Simulation summary

SiH2(NEt2)2 adsorbed on Ge(100)-(2×1), with one OH and one H on each dimer, and every OH on the same side of the row, undissociated, 0.39 molecules/nm² by r2SCAN+rVV10 (remark: at best metastable, as a reacted form is lower in r2SCAN+rVV10) => deformation energy of the substrate 0.13 eV, E_def(adsorbate) 0.07 eV, interaction energy (E_int) of the distorted fragments, adsorbate and surface -1.05 eV, nonlocal dispersion component of E_ads -0.53 eV